Computed values

PBE run on K₂Mn₂O₃ (P4₂/nnm, #134) finished: volume = 18 Å3/atom
r2SCAN+U run on KBaCo₂O₅ (Cm, #8) finished: ΔE_f = -1.6 eV/atom
PBE run on PbS2O7 (C2/c) finished: volume = 19 Å3/atom
r2SCAN run on Rb₂Bi₂SnS₆ (P-3, #147) finished: mass density = 4.61 g/cm³, cohesive energy per atom = 3.24 eV/atom